Computed values

the gas-phase dissociative electron attachment e⁻ + CoOBr → CoO + Br⁻ by CCSD(T)//ωB97X-D3(BJ) (remark: not checked against measurements) -> 0 K thermochemical threshold energy 0.18 eV
the gas-phase dissociative electron attachment e⁻ + BMe2(NEt2) → BMe2 + NEt2⁻ by B2GP-PLYP-D3(BJ)//ωB97X-D3(BJ) (remark: not checked against measurements) -> 0 K thermochemical threshold energy 4.56 eV
gas-phase dissociative electron attachment e⁻ + InMe(nBu) → In(nBu) + CH3⁻ by PBE0-D3(BJ)//ωB97X-D3(BJ) (remark: not checked against measurements) -> 0 K thermochemical threshold energy 1.24 eV
gas-phase dissociative ionization e⁻ + Si(NEtMe)(OMe)3 → Si(OMe)3⁺ + NEtMe + 2 e⁻ by B2GP-PLYP-D3(BJ)//ωB97X-D3(BJ) (remark: not checked against measurements) -> 0 K thermochemical threshold energy 10.32 eV
the gas-phase ion-pair formation e⁻ + AlH2(OH2) → AlH(OH2)⁺ + H⁻ + e⁻ by r²SCAN-D4//ωB97X-D3(BJ) (remark: not checked against measurements) -> 0 K thermochemical threshold energy 8.45 eV
electron-induced dipolar dissociation of gaseous LaO(OH) into LaO⁺ and OH⁻ by r²SCAN-D4//ωB97X-D3(BJ) (remark: not checked against measurements) -> 0 K thermochemical threshold energy 8.32 eV
gas-phase ion-pair formation e⁻ + SiH3CH2SiH2Me → SiH3CHSiH2CH3⁺ (rearranged) + H⁻ + e⁻, parent molecule: 1,3-disilabutane by CCSD(T)//ωB97X-D3(BJ) (remark: not checked against measurements) -> 0 K thermochemical threshold energy 9.50 eV
gas-phase ion-pair formation e⁻ + SiMe4 → SiMe3⁺ + CH3⁻ + e⁻ by B2GP-PLYP-D3(BJ)//ωB97X-D3(BJ) (remark: not checked against measurements) -> 0 K thermochemical threshold energy 10.06 eV
the gas-phase dissociative ionization e⁻ + AlMe(acac) → Al(acac) + CH3⁺ + 2 e⁻, acac: acetylacetonato by r²SCAN-D4//ωB97X-D3(BJ) (remark: not checked against measurements) -> 0 K thermochemical threshold energy 12.19 eV
gas-phase dissociative ionization e⁻ + InMe2F → InMeF⁺ + CH3 + 2 e⁻ by ωB97M-V//ωB97X-D3(BJ) (remark: not checked against measurements) -> 0 K thermochemical threshold energy 9.85 eV
gas-phase ion-pair formation e⁻ + Al(dmae) → Al⁺ + dmae⁻ + e⁻, dmae: 2-dimethylaminoethoxo by PBE0-D3(BJ)//ωB97X-D3(BJ) (remark: not checked against measurements) -> 0 K thermochemical threshold energy 9.53 eV
reaction InCl₂I(g) + e⁻ → InClI(g) + Cl⁻(g) by CCSD(T)//ωB97X-D3(BJ) (remark: not checked against measurements) -> 0 K thermochemical threshold energy 0.11 eV